Simulation summary

PBEsol predicts that a (001)-oriented ordered Hf0.5Ti0.5O2 surface in P2/c, No. 13 (slab thickness = 10.1 Å) has a specific surface energy of 1.21 J m⁻².

revPBE gives the (11-20) surface of Hf2N2S in P63/mmc (5.3 Å film) (remark: doubtful: it includes the strain energy of another functional's geometry) a specific surface energy of 1.22 J m⁻².

PBE predicts that the (11-20) surface of Co2NiSi6 in P-3m1 (5.7 Å film) has a specific surface energy of 1.62 J m⁻².

SevenNet-l3i5 (machine-learned potential) gives the (001) surface of RuNiSi2 in P21 (4.6 Å film) a specific surface energy of 1.60 J m⁻².

r²SCAN gives a (010)-oriented ordered AlAs0.75Sb0.25 surface in Cm, No. 8 (slab thickness = 10.3 Å) a specific surface energy of 0.76 J m⁻².

PBEsol gives a (100)-oriented BVS4 surface in I-4, No. 82 (slab thickness = 5.0 Å) a specific surface energy of -0.03 J m⁻².

PBEsol predicts that the (110) surface of W4Mo3 in I4/mmm (11.1 Å film) has a specific surface energy of 3.43 J m⁻².

PBEsol gives a (010)-oriented B3AlP2As2 surface in Cm, No. 8 (slab thickness = 5.1 Å) a specific surface energy of 1.10 J m⁻².

WC predicts that a (001)-oriented B20 PtAl surface (slab thickness = 7.4 Å) (remark: doubtful: it includes the strain energy of another functional's geometry) has a specific surface energy of 1.67 J m⁻².

PBEsol gives a (110)-oriented aluminum antimonide surface (slab thickness = 15.2 Å) a specific surface energy of 0.64 J m⁻².

LAK predicts that a (110)-oriented MgHfN2 surface in I-42d, No. 122 (slab thickness = 8.6 Å) (remark: doubtful: it includes the strain energy of another functional's geometry) has a specific surface energy of 1.94 J m⁻².

PET-OMat-S (machine-learned potential) predicts that a (100)-oriented TaNbN surface in P4/nmm, No. 129 (slab thickness = 6.3 Å) has a specific surface energy of 2.12 J m⁻².

PBEsol gives a (11-20)-oriented hafnium carbide surface in P63mc, No. 186 (slab thickness = 9.5 Å) a specific surface energy of 2.14 J m⁻². Experimentally, HfC (phase not stated) has a mean surface energy of 2.13 J/m² (1723 K, multiphase equilibrium).

r²SCAN predicts that a (10-10)-oriented tungsten mononitride surface in P63mc, No. 186 (slab thickness = 9.9 Å) has a specific surface energy of 1.16 J m⁻².

PBE gives a (001)-oriented Ni3Al4 surface in C2/m, No. 12 (slab thickness = 13.6 Å) (remark: doubtful: it includes the strain energy of another functional's geometry) a specific surface energy of 1.39 J m⁻².

PBE gives a (010)-oriented W3GeSi5 surface in Imm2, No. 44 (slab thickness = 4.9 Å) a specific surface energy of 2.63 J m⁻².

MACE-MPA-0 (machine-learned potential) gives the (100) surface of RuO2 in P42/mnm (6.7 Å film) a specific surface energy of 1.33 J m⁻².

PET-OMat-S (machine-learned potential) predicts that the (11-20) surface of AlWCN in P3m1 (6.2 Å film) has a specific surface energy of 1.60 J m⁻².

r²SCAN predicts that the (010) surface of InGa2As3 in Imm2 (6.2 Å film) has a specific surface energy of 0.70 J m⁻².

PBE+D3(BJ) gives the (100) surface of AuCuSn2 in Pnnm (10.5 Å film) (remark: doubtful: it includes the strain energy of another functional's geometry) a specific surface energy of 1.34 J m⁻².

MACE-MPA-0 (machine-learned potential) gives a (0001)-oriented LiZn3 surface in P63/mmc, No. 194 (slab thickness = 6.4 Å) a specific surface energy of 0.72 J m⁻².

MACE-MPA-0 (machine-learned potential) predicts that a (010)-oriented ordered In0.25Al0.75As surface in Cm, No. 8 (slab thickness = 6.1 Å) has a specific surface energy of 0.58 J m⁻².

PET-MAD-S 1.6 (machine-learned potential) gives a (100)-oriented ordered ZnSe0.2Te0.8 surface in I-4, No. 82 (slab thickness = 14.2 Å) a specific surface energy of 0.64 J m⁻².

PBE predicts that the (11-20) surface of ZrTiN2 in R-3m (6.2 Å film) (remark: doubtful: it includes the strain energy of another functional's geometry) has a specific surface energy of 2.61 J m⁻².

SCC-DFTB (tight binding) predicts that the (001) surface of Ag in Fm-3m (18.2 Å film) has a specific surface energy of 1.18 J m⁻². Experimentally, Ag (Fm-3m) has a mean surface energy of 1.14 J/m² (crystal-vapour).

PBE+D3 predicts that a (001)-oriented KNa2AuO2 surface in Pnnm, No. 58 (slab thickness = 7.9 Å) (remark: doubtful: it includes the strain energy of another functional's geometry) has a specific surface energy of 0.75 J m⁻².

PBE gives a (100)-oriented hafnium oxide surface in P42/nmc, No. 137 (slab thickness = 3.6 Å) (remark: doubtful: it includes the strain energy of another functional's geometry) a specific surface energy of 0.86 J m⁻².

PBE gives a (010)-oriented marcasite-type osmium diphosphide surface (slab thickness = 8.8 Å) (remark: doubtful: it includes the strain energy of another functional's geometry) a specific surface energy of 1.90 J m⁻².

PBEsol gives a (11-20)-oriented MnFePtNi surface in R3m, No. 160 (slab thickness = 6.7 Å) (remark: not the ground state) a specific surface energy of 2.28 J m⁻².

r²SCAN predicts that the (010) surface of YScO3 in P21/m (7.5 Å film) has a specific surface energy of 1.28 J m⁻².

PBE gives the (010) surface of MnP-type PdSi in Pnma (3.5 Å film) a specific surface energy of 1.26 J m⁻².

PET-MAD-S 1.6 (machine-learned potential) gives a (100)-oriented AgLiS surface in Cmcm, No. 63 (slab thickness = 9.0 Å) a specific surface energy of 0.42 J m⁻².